DFT results

Formula	Space group	Case	Method	Remark	Result
Mg6RhAg2	P-3m1	(0001)-oriented surface, 8.7 Å film	vdW-DF	doubtful: it includes the strain energy of another functional's geometry	E_surf 0.88 J m-2
WPt3Ag2	P4/mmm	-	LDA	-	calculated band gap 0.00 eV
Mg3Hf2	R-3m	-	GGA-PBEsol	-	DOS near EF (about ±0.2 eV) 0.555 states/eV per atom; Voigt–Reuss–Hill shear modulus 26.05 GPa; Young's modulus E in the Hill approximation 68.23 GPa; C11 125.7 GPa; C12 39.34 GPa; C13 20.48 GPa
Sc4Sb3Te	Cmmm	-	r²SCAN	-	DOS near EF (about ±0.4 eV) 0.351 states/eV per atom
Hf4NbW3C6	P1	-	PET-OMAD-S (machine-learned potential)	-	S-wave velocity of the polycrystalline material 3.077 km s⁻¹; elastic Debye temperature θD 436.6 K
Mg4Cu2Zn	R-3m	(0001)-oriented surface, 7.0 Å film	LDA	-	vacuum work function 3.57 eV
La3W2N6	I4/mmm	(101)-oriented surface, 7.8 Å film	GGA-PBEsol	-	DOS near EF (about ±0.2 eV) 0.278 states/eV per atom
Cd5SeS2Te2	Cm	-	r²SCAN	-	harmonic average of the effective mass of holes over crystal directions 0.453 mₑ; ΔH_mix relative to Cd5S3Te2 (Imm2) and Cd5Se3Te2 (Imm2) 1.682 meV per atom